| compound | symmetry | case | theory | result |
|---|---|---|---|---|
| Ir2InPb | P4/mmm, tetragonal | with the lattice vectors of Ir2InGa | MS2 | near-Fermi-level density of states (DOS, window half-width ≈ 0.2 eV) 0.321 states/eV per atom |
| Hf2ZrS6 | Cm | - | DFT-PBEsol | volume per atom 21.8 Å3/atom |